- Na3FeAs2 in Ibam: DFT-HSE06 calculated energy band gap 1.32 eV
- PbCrO4 in P21/c: r2SCAN+rVV10 formation energy -1.80 eV per atom; vs lab value: formation enthalpy = -225.2 kcal/mol (single crystal, 298 K)
- Mg3SnO in Pm-3m: r2SCAN+rVV10 K_0 81 GPa
- VRuAs in Pnma: DFT-PBEsol elastic shear modulus 84 GPa, elastic modulus (E) 221 GPa
- ZnTi2GeS6 in Pm: r2SCAN+rVV10 volume per atom 19.9 Å3/atom
- MnFeSe2 in I-42d: DFT-r2SCAN maximum on-site magnetic moment 4.21 μ_B, μ_0M_s 0.12 T, magnetic energy difference ΔE = E_other − E_FM (lowest-energy other order) -184 meV per magnetic atom
- Ni11Ir in P-3m1: DFT-r2SCAN formation energy 0.04 eV per atom
- CuCoCr2Te6 in R3m: r2SCAN+rVV10 formation energy -0.30 eV per atom
- LaFe2Si2(116) surface in I4/mmm, non-spin-polarized: DFT-PBEsol WF 3.80 eV
- Co3Ge7 in Im-3m: DFT-r2SCAN elastic shear modulus 78 GPa, elastic modulus (E) 198 GPa
- MnTh2N3 in Immm: DFT-PBEsol volume per atom 13.9 Å3/atom
- Al2WN4 in I-42d: DFT-r2SCAN theoretical density 5.86 g cm⁻³, energy relative to the most stable decomposition products 107 meV per atom, atomization energy per atom 5.93 eV per atom
- Ti2AlC MAX phase: anisotropic Eliashberg theory in r2SCAN superconducting transition temperature from anisotropic Eliashberg theory with the r2SCAN functional 0.0 K
- PdCrSe3 in Pm: r2SCAN+rVV10 calculated energy band gap 0.00 eV
- Sr6Ge in P2_1/c: DFT-r2SCAN volume per atom 47.7 Å3/atom
- BaYO(BO3) in Pnma: DFT-r2SCAN magnetization M 0.00 μB/atom